crystal	space group	case	method	result
Ag2CdSnS4	I-42m	Sb on Sn's site, in the growth that favours it most	r²SCAN+rVV10 with HSE06 band edges	formation energy (charge +1, Fermi level at VBM) -0.06 eV; formation energy (charge 0, Fermi level at VBM) 0.89 eV; formation energy (charge -1, Fermi level at VBM) 2.20 eV
zinc-blende gallium arsenide	F-43m, #216	Mo interstitial	DD-RSH-CAM	(2+/+) charge transition level above the VBM 0.52 eV; (2+/+) charge transition level below the CBM 1.01 eV; (+/0) charge transition level above the VBM 0.98 eV; (+/0) charge transition level below the CBM 0.55 eV
La3NiSi3	Imm2	(001) surface, ending in La over Si and Ni and, on the other side, ending in La over Si and Si	DFT (r2SCAN)	mean specific surface energy 0.60 J/m^2; mean tensile surface stress averaged over in-plane directions 1.3 N/m
eitelite C₂MgNa₂O₆	-	(01-12) face, O termination above Na	DFT (r2SCAN)	occupied surface-state energy relative to the VBM 0.52 eV; direction-averaged surface stress (tensile positive) 1.2 N/m